First-principles data

Task: estimate the r2SCAN meta-GGA result for orthorhombic V₂TaGe₆ (space group C222, no. 21).
Answer: theoretical density 8.833 g cm⁻³, avg. NN distance rNN 2.591 Å, cell parameter a 4.871 Å, b-axis lattice constant 8.377 Å, unit cell dimension c 6.622 Å and ⟨dNN⟩ (V site, 10-fold coordination) 2.720 Å